Computed values

ωB97X-D3(BJ) run on gaseous NbF4(NEtMe)⁺, doublet, cation of: (ethylmethylamido)tetrafluoroniobium (remark: the ion is at best metastable) finished: largest angle subtended at Nb by F and N = 131 deg